DFT results

r2SCAN predicts that the C_Si defect near the polar-face SiO2/4H-SiC interface (SiO2/4H-SiC interface #2 (C-face, (000-1)), 5.2 Å on the amorphous SiO2 side, bonded to 4 O) (remark: one site in one model; shallow levels aren't counted) has a lowest-energy charge state throughout the 4H-SiC gap of 0.00 e.